Calculated properties

Crystal	Space group	Case	Method	Remark	Result
perovskite SrTiO3 with 1 Sr replaced by La and 1 Ti by Sc in a supercell of 8 formula units	-	single quasi-random supercell, zero stress	PBEsol	not checked against measurements	energy relative to 0.875 perovskite SrTiO3 + 0.125 perovskite LaScO3 23.4 meV per formula unit
low-density a-InGaZnO4 (ρ = 5.24 g/cm³)	-	Zn atom (bonded to 4 O at 1.92 to 2.06 Å), defect-free, melt-quenched sample 2	r2SCAN with semicore states	such values missed their lab check; a learned potential made the glass	quadrupole coupling C_Q of ⁶⁷Zn -26.9 MHz
carbon (C)	Fd-3m	boron impurity on a carbon site at a pure-edge Lomer dislocation, Burgers vector 1/2⟨110⟩, line along ⟨110⟩, glide plane (001), core structure: 5/7 ring, one defect per 10.1 Å of line	r2SCAN	the crystal between the cell's cores is strongly sheared	distance from B to its nearest atom (at the core, charge -1) 1.62 Å; Löwdin charge of B (at the core, charge -1) 0.00 e; distance of its best site from the core's centre (charge -1) 1.5 Å; excess Voronoi volume of its best site in the clean core (charge -1) 29.4 %
loss of one H atom from adsorbed CHCHCHCHCO to the Rh(111) surface, leaving CCHCHCHCO* and H*	-	-	harmonic transition-state theory on optB88-vdW//rev-vdW-DF2	the same calculation in rev-vdW-DF2 missed its lab check on barriers	log10 of the forward rate constant in s⁻¹ (200 °C) 7.5; log10 of the forward rate constant in s⁻¹ (300 °C) 8.6; log10 of the forward rate constant in s⁻¹ (400 °C) 9.3; log10 of the backward rate constant in s⁻¹ (300 °C, per site at unit coverages) 8.3
amorphous indium-zinc oxide (5:1 In:Zn)	-	O atom (neighbours In at 2.05 Å (which has 5 O), In at 2.10 Å (6 O), In at 2.19 Å (6 O); H at 2.28 Å; 2.28 Å from the defect) at interstitial H (charge -1; as H on metal; nearest metals In at 1.9 Å, In at 2.0 Å, In at 2.2 Å, In at 3.2 Å and Zn at 3.3 Å)	LAK on r2SCAN geometries	such values missed their lab check; a learned potential made the glass; usually not the lowest form at this charge; the sign means little, as η is near 1	quadrupole coupling C_Q of ¹⁷O -2.33 MHz; field-gradient asymmetry η 1
CCHCHC on the Mo/Si-terminated (110) surface of tetragonal MoSi2	-	-	RPBE//rev-vdW-DF2	the same calculation in rev-vdW-DF2 missed its lab check	formation energy (against CH4(g) and H2(g)) 5.61 eV
gas-phase dissociative ionization e⁻ + ZrCpMe → ZrMe + Cp⁺ + 2 e⁻	-	-	r2SCAN-D4//ωB97X-D3(BJ)	not checked against measurements; a ground state's spin is unsure	thermochemical threshold energy at 0 K 12.67 eV
Al0.75Sc0.25N (wurtzite), Y content 8.33% of cation sites	-	(0001) film, -1% biaxial strain, Al32Sc12Y4N48 SQS cell, homogeneous polarization switching via the h-BN-like structure	HSE06 on r2SCAN+rVV10 geometries	-	calculated band gap (at the transition state) 2.59 eV
wurtzite Zn0.67Mg0.33O with Ge on 2.08% of the cation sites and compensating vacancies on 2.08% of the cation sites	-	stress-free, one quasi-random Zn30Mg16GeO48 cell, single domain	r2SCAN	not checked against measurements	piezoelectric constant e33 1.32 C/m²; piezoelectric constant e31 -0.57 C/m²; piezoelectric constant e15 -0.43 C/m²; piezoelectric constant e31,f of a clamped film -1.31 C/m²
interstitial-type H defect near the interface of a monoclinic HfO2(001) layer on non-crystalline SiO2	-	1.5 Å into the amorphous SiO2 from interface 1, bonded to 1 O at charge +1, bonded to 1 Hf + 1 Si at charge -1, Fermi level at the VBM of monoclinic HfO2, against H2 molecules	HISS	one site in one model; not checked against measurements	formation energy (charge +1) -4.11 eV; formation energy (charge -1) 5.21 eV
initially bare amorphous HfO2, after replacing 2.5 O per nm² by 2 Cl each	-	reaction O(surface) + Cl2(g) → 2 Cl(surface) + 1/2 O2(g), 1.20 nm² cell	RPBE//r2SCAN+rVV10	not checked against measurements; a rebuilt layer, which a real surface needn't reach; one patch of a glass that a learned potential made	mean reaction energy (from zero up to this coverage) -0.78 eV
clean Pt(111)	-	one impact of a neutral 14.3 eV Xe atom, incident angle 45° (0° = normal), undeflected path 1.31 Å from one Pt and 1.61 Å from a second, both in the top layer, sample at 0 K, depths referenced to the topmost host atom, negative outward	r2SCAN molecular dynamics	one trajectory, not a mean	kinetic energy of the projectile (at 90.4 fs) 8.12 eV; kinetic energy of the projectile (at 94.1 fs) 7.25 eV; kinetic energy of the projectile (at 131.2 fs) 7.43 eV; kinetic energy of the projectile (at 188.6 fs) 8.02 eV; kinetic energy of the projectile (at 245.5 fs) 7.94 eV; kinetic energy of the projectile (at 283.6 fs) 7.89 eV
germanium (Ge)	-	Fe_{Ge}, M_tot = 5 μ_B at q = -1, M_tot = 4 μ_B at q = -2	r2SCAN	one charge would lose its carrier to a band	mass-weighted displacement ΔQ between the charge states (-1/-2) 1.08 amu^½ Å; largest displacement of an atom between the charge states (-1/-2) 0.04 Å
the gas-phase addition MoOCl3 + SiH4 → MoH(SiH3O)Cl3	-	-	ωB97X-D3(BJ)	-	Hirshfeld charge on the Mo in the product 0.69 e; Hirshfeld charge on the Si in the product 0.45 e
the gas-phase dissociation CoEt(CO)3⁺ → Co(CO)3 + C2H5⁺	-	-	ωB97M-V//ωB97X-D3(BJ)	not checked against measurements; the double hybrid and the other functionals disagree	dissociation energy at 0 K 2.87 eV
amorphous Si3N4 with 4.3 NH2 and 4.3 NH per nm²	-	reaction Mo(CO)6 → MoC6O6(NH2)* (in which the surface's Si-N bond parts, with what it took from the surface in brackets) at a full inhibitor layer of 1,2,4-triazole (bound by triazole + NH2* → C2H2N3* + NH3; 3.4 per nm²), less one molecule per cell,, 1.16 nm² cell, gas at 10 Pa	transition-state theory on HSE06-D3(BJ)//r2SCAN+rVV10	not checked against measurements; its edge-sharing tetrahedra may be unusually reactive; one patch of a glass that a learned potential made; the slab has a lower form; with estimated vibrations	log10 of the rate constant of the reaction from the adsorbed state in s⁻¹ (250 °C) -8.1